When interstitial hydrogen close to the interface of a-Al2O3 on 1L MoS2 (2.4 Å into the amorphous Al2O3 from interface 1, bonded to 1 O at charge +1, bonded to 1 H at charge -1) is calculated with HSE06+D3(BJ) (remark: one site in one model; this method missed its lab check), the isotropic 1H hyperfine parameter at the most spin-polarized atom in charge state 0 is 1422.8 MHz. We ran HSE06 on r²SCAN geometries on Ni_i at the 90° Ga-core Shockley partial in GaAs (F-43m, #216) (Burgers vector 1/6⟨112⟩, line along ⟨110⟩, glide plane (111), core structure: glide set, with the double-period reconstruction, one defect per 16.0 Å of line) (remark: the same calculation in r2SCAN missed its lab check in Si; includes the potential of a charged line, which depends on the cell) and found that its defect–dislocation interaction energy, attraction counted as positive, Fermi energy 0.45 eV above the valence band edge is 1.24 eV and its defect–dislocation interaction energy, attraction counted as positive, Fermi energy 1.19 eV above the valence band edge is 0.60 eV. We ran ωB97X-D3(BJ) on the gas-phase protolysis AlCl3 + HBr → AlBrCl2 + HCl and found that its length of the new aluminum–bromine bond in the first reaction product is 2.22 angstrom, its MBO of the newly formed Al–Br bond in product 1 is 1.27, its partial atomic charge (Hirshfeld) on Al in product 1 is 0.51 e, its length of the newly formed H–Cl bond in the second product is 1.28 angstrom and its Mayer's bond order for the new hydrogen-chlorine bond in the second-listed product is 0.99. When an N vacancy near the interface of SiO2 on Si3N4 (model 2) (6.3 Å into the amorphous Si3N4 from interface 2, at a site bonded to 3 Si) is calculated with HSE (remark: one site in one model; its rebonding leaves an atom further out short of a bond), the net spin magnetic moment in charge state +3 is 0.00 Bohr magnetons and the smallest Si-Si interatomic distance across the vacant site (charge state +3) is 2.98 angstrom. When AlP (F-43m) with O on 1.56% of the P sites (3.8×10²⁰ cm⁻³) (periodic array of neutral dopants, at the undoped r2SCAN lattice, site symmetry 3m, no spin-orbit coupling) is calculated with TASK on r²SCAN geometries (remark: not checked against measurements; other states lie between the host-like edges), the computed change in Eg with doping (host-like valence edge to host-like conduction edge) is 0.024 eV. When the reaction WOF4* → WOF3* + F* on Si-terminated tetragonal WSi2(112) precovered with 6.4 Cl per nm² (1.24 nm² cell) is calculated with rev-vdW-DF2 (remark: this method missed its lab check on clean surfaces' barriers; the layer has a lower arrangement that the search missed; the surface itself rearranges; may include a further rebuilding of the surface; it binds differently on the clean surface; the clean surface's value is doubtful), the ΔEa,app (covered − clean), with gas-phase reference states is 0.78 eV. We ran HSE on P on Si's site with added H near the interface of Si3N4 on Si(001) (1.2 Å into the Si from interface 1) (remark: one site in one model; this method missed its lab check) and found that its trap energy ET − EV for the +2/0 transition, referenced to the Si valence band is 0.25 eV. We ran r²SCAN+rVV10 on the removal of one surface atom as H2O(g) on initially bare MgO(100), after adsorbing 8.5 HBr per nm² (1.41 nm² cell) (remark: not checked against measurements; a rebuilt layer, which a real surface needn't reach; an upper bound) and found that its E_rem, lowest value among the sites found, any ligands sourced from the surface is 2.94 eV.